ZnMgSeTe [R3m, rhombohedral] by PBEsol+D3 → mean atomic volume 27.0 Å³ per atom